DFT results

Calculations on the band of the umbrella of CH3 bonded to C (mixed with the antisymmetric deformation of CH3 bonded to C; one mode per cell) at the reacting site before the step Et* + H* → C2H6 (earlier: C2H6 dissociates at a bond to H) on pristine Rh(111) (cell area 1.0 nm²) with r2SCAN+rVV10 (remark: not checked against measurements) yield an IR intensity per cell from the dynamic dipole normal to the surface of 2.9 km/mol.
With GGA-PBEsol, we obtain for the band of the symmetric Si-C stretch of CH3 bonded to Si (one mode per cell) at the reacting site after the step O-H* + SiMe3(NMe2) → O-SiMe3* + HNMe2 on HfO2 (amorphous, surface OH: 6.7 nm⁻²) (cell area 1.2 nm²) (remark: not checked against measurements; one small patch, and a learned potential made the glass; the product may have lower forms) an IR intensity per cell from the dynamic dipole normal to the surface of 0.3 km/mol.
With r2SCAN+rVV10, we obtain for the band of the antisymmetric N-H stretch of NH2 bonded to Si (2 modes per cell) at the reacting site before the step N-H* + Hf(NEtMe)4 → N-Hf(NEtMe)3* + HNEtMe on NH2/H-terminated Si(100)-(2×1) (one of each per dimer, all NH2 on the same side of the dimer row) (cell area 1.2 nm²) (remark: not checked against measurements) an IR intensity per cell from the dynamic dipole normal to the surface of 1.9 km/mol.
With GGA-PBEsol, we obtain for the band of the rock of NH2 bonded to Si (3 modes per cell) at the reacting site after the step N-H* + Hf(MeCp)2Me(OMe) → N-Hf(MeCp)2(OMe)* + CH4 on β-Si3N4(0001) with 6.0 NH2/nm² and 6.0 NH/nm² (cell area 1.5 nm²) (remark: not checked against measurements; the product may have lower forms) an IR intensity per cell from the dynamic dipole normal to the surface of 1.3 km/mol.
Calculations on the band of the bend of SiH bonded to two Ge and Si (2 modes per cell) at the reacting site after the step GeH4(g) → GeH3* + H* (at the two atoms of one dimer (bare Si and bare Si)) on clean Si0.25Ge0.75(001)-2×1 (2.5 nm² cell) with r2SCAN+rVV10 (remark: not checked against measurements; the product may have lower forms) yield an IR intensity per cell from the dynamic dipole normal to the surface of 0.4 km/mol.
With GGA-PBEsol, we obtain for the band of the skeletal bend at CH bonded to two C and Ir (mixed with the skeletal bend at Ir bonded to four C and O; the 3rd highest in wavenumber of 4 such; one mode per cell) at the reacting site after the step O-H* + Ir(MeCp)(chd) → O-Ir(chd)* + MeCpH (chd = 1,3-cyclohexadiene) on hydroxylated α-cristobalite SiO2(101) (single silanols, 4.9 OH/nm²) (cell area 1.6 nm²) (remark: not checked against measurements; the product may have lower forms) an IR intensity per cell from the dynamic dipole normal to the surface of 0.1 km/mol.
With rev-vdW-DF2, we obtain for the band of the bend of OH bonded to Si (3 modes per cell) at the reacting site before the step O-H* + SiMe3(NMe2) → O-SiMe3* + HNMe2 on 4H-SiC(0001), with one OH on each top Si atom (1.0 nm² cell) (remark: not checked against measurements; an idealized termination) an IR intensity per cell from the dynamic dipole normal to the surface of 86 km/mol.
With GGA-PBEsol, we obtain for the band of the Ge-H stretch of GeH bonded to Ge and two Si (one mode per cell) at the reacting site before the step O-H* + SiMe3(NMe2) → O-SiMe3* + HNMe2 on Si0.5Ge0.5(100) in which the dimer Si carries OH and the dimer Ge carries H, alternating sides along the row (cell area 1.2 nm²) (remark: not checked against measurements; one random arrangement of the alloy) an IR intensity per cell from the dynamic dipole normal to the surface of 21 km/mol.
Calculations on the band of the bend of SiH bonded to four Mo (the higher in wavenumber of 2 such; one mode per cell) at the reacting site before the step SiH2* → SiH* + H* (earlier: SiH4 dissociates at its bond to H, then the fragment gives H to the face) on pristine Mo(110) (cell area 1.1 nm²) with GGA-PBEsol (remark: not checked against measurements) yield an IR intensity per cell from the dynamic dipole normal to the surface of 2.5 km/mol.
Calculations on the band of the rock of CH3 bonded to Si (the lower in wavenumber of 2 such; 3 modes per cell) at the reacting site after the step SiMe3* → SiMe2* + Me* (earlier: SiMe3(NMe2) dissociates at its bond to NMe2) on pristine Al(111) (cell area 1.1 nm²) with rev-vdW-DF2 (remark: not checked against measurements; the product may have lower forms) yield an IR intensity per cell from the dynamic dipole normal to the surface of 4.1 km/mol.
Calculations on the band of the C-C stretch of CH2 bonded to C and Ru (mixed with the umbrella of CH3 bonded to C; scissor of CH2 bonded to C and Ru; the higher in wavenumber of 2 such; one mode per cell) at the reacting site after the step Ru(dmbd)(CO)3 → Ru(dmbd)(CO)2* + CO (dmbd = 2,3-dimethylbutadiene) on hydroxylated α-Al2O3(0001) slab bearing 15.3 bridging OH per square nanometer of surface (cell area 1.4 nm²) with r2SCAN+rVV10 (remark: not checked against measurements; the product may have lower forms) yield an IR intensity per cell from the dynamic dipole normal to the surface of 0.0 km/mol.
Calculations on the band of the W-O stretch of O bonded to Hf and W (one mode per cell) at the reacting site after the step HfCl4 → HfCl3* + Cl* on bare monoclinic WO3(001) (1.1 nm² cell) with GGA-PBEsol (remark: not checked against measurements; the product may have lower forms) yield an IR intensity per cell from the dynamic dipole normal to the surface of 84 km/mol.
Calculations on the band of the symmetric Ge-H stretch of GeH3 bonded to Ge (2 modes per cell) at the reacting site after the step Ge2H6(g) → GeH3* + GeH3* (at the two atoms of one dimer (bare Ge and bare Ge)) on otherwise H-covered Ge(001)-2×1 (2.6 nm² cell) with r2SCAN+rVV10 (remark: not checked against measurements; the product may have lower forms) yield an IR intensity per cell from the dynamic dipole normal to the surface of 60 km/mol.
With GGA-PBEsol, we obtain for the band of the C-O stretch of O bonded to C and two W (one mode per cell) at the reacting site after the step Ru(dmbd)(CO)3 → Ru(dmbd)(CO)2* + CO* (dmbd = 2,3-dimethylbutadiene) on bare W(110) (1.1 nm² cell) (remark: not checked against measurements; the product may have lower forms) an IR intensity per cell from the dynamic dipole normal to the surface of 3.4 km/mol.
With r2SCAN+rVV10, we obtain for the band of the scissor of CH2 bonded to two C (the lower in wavenumber of 2 such; one mode per cell) at the reacting site after the step Ru(EtCp)2 → C14H17Ru* + H* (Ru(EtCp)2 dissociates at a C-H bond of an ethyl's CH3) on Ir(111), with a quarter layer of O in fcc hollows (2×2) (cell area 1.0 nm²) (remark: not checked against measurements; the product may have lower forms) an IR intensity per cell from the dynamic dipole normal to the surface of 0.0 km/mol.
With GGA-PBEsol, we obtain for the band of the rock of CH3 bonded to Si (mixed with the antisymmetric Si-C stretch of CH3 bonded to Si; the 2nd highest in wavenumber of 3 such; 2 modes per cell) at the reacting site after the step N-H* + SiMe3(NMe2) → N-SiMe3* + HNMe2 on GaN(10-10), with one NH2 on each top Ga and one H on each top N (1.0 nm² cell) (remark: not checked against measurements; another conformer than in r2SCAN+rVV10; the product may have lower forms) an IR intensity per cell from the dynamic dipole normal to the surface of 3.4 km/mol.
With rev-vdW-DF2, we obtain for the band of the Hf-Cl stretch of Cl bonded to Hf (the lower in wavenumber of 2 such; one mode per cell) at the reacting site after the step HfCl4 → HfCl3* + Cl* on bare InAs(110) surface (cell area 1.6 nm²) (remark: not checked against measurements; the product may have lower forms) an IR intensity per cell from the dynamic dipole normal to the surface of 0.1 km/mol.
Calculations on the band of the In-O stretch of O bonded to In and Mo (2 modes per cell) at the reacting site after the step MoO2Cl2 → MoO2Cl* + Cl* on bare In2O3(111) in the bixbyite structure (cell area 1.8 nm²) with rev-vdW-DF2 (remark: not checked against measurements; other bonds also changed, which the equation doesn't show; the product may have lower forms; less sure, as it couples to atoms that were held) yield an IR intensity per cell from the dynamic dipole normal to the surface of 14 km/mol.
With GGA-PBEsol, we obtain for the band of the wag of CH2 bonded to C and two Ru (mixed with the rock of CH3 bonded to C; one mode per cell) at the reacting site after the step ZnEt2 → ZnEt* + Et* on Ru(0001), with a quarter layer of O in hcp hollows (2×2) (cell area 1.0 nm²) (remark: not checked against measurements; the product may have lower forms) an IR intensity per cell from the dynamic dipole normal to the surface of 0.2 km/mol.
Calculations on the band of the bend of OH bonded to three La (the highest in wavenumber of 3 such; one mode per cell) at the reacting site before the step O-H* + MoO2Cl2 → O-MoO2Cl* + HCl on hydroxylated hexagonal La2O3(0001) at a coverage of 10.0 OH per nm² (cell area 1.2 nm²) with GGA-PBEsol (remark: not checked against measurements; one of several forms of this termination; rough, from few k-points) yield an IR band intensity per simulation cell (sum over both field directions parallel to the surface) of 120 km/mol.